1. pristine ruthenium (0001) substrate, surface Ru atom (bonded to 9 Ru, and to C and Co of the adsorbate; level with the adsorbate-free surface's top heavy atom) beside intact adsorbed Co(CO)3(NO), coverage 0.99 per nm²: RPBE ΔSCF on r2SCAN+rVV10 geometries (remark: its lab check passed, but had no case like this; partly dissociated, with a bond stretched by over 18%) binding energy of the Ru 3d5/2 photoemission line (zero at the Fermi level, calibrated using one measured line) 279.72 eV, Ru 3d5/2 core-level shift with respect to the substrate line -0.28 eV